DFT results

Task: estimate the r2SCAN molecular dynamics result for the recoil ejection of Cl from the surface of rearranged form of bare β-Ga2O3(010), then modified (O replaced by 2 Cl: 0.7 per nm²) (outermost Cl atom with 2 Cl-Ga bonds to the surface, 5.854 eV recoil along the outward surface normal, 1.37 nm² cell, 0 K, single trajectory).
Answer: Cl kinetic energy perpendicular to the surface at 98.21 fs 1.06 eV

Q: What does r2SCAN molecular dynamics give for the recoil ejection of Cl from the surface of aluminum (110) (clean starting surface, added chlorine coverage 2.2 nm⁻²) (outermost Cl atom with 1 Cl-Al bond to the surface, 5.266 eV recoil along the outward surface normal, 0.90 nm² cell, 0 K, single trajectory)?
A: The Cl kinetic energy perpendicular to the surface at 9.96 fs is 4.44 eV, the Cl kinetic energy perpendicular to the surface at 21.62 fs is 3.33 eV, the Cl kinetic energy perpendicular to the surface at 35.15 fs is 2.45 eV, the Cl kinetic energy perpendicular to the surface at 48.12 fs is 1.91 eV, the Cl kinetic energy perpendicular to the surface at 65.86 fs is 1.46 eV and the Cl kinetic energy perpendicular to the surface at 82.27 fs is 1.25 eV.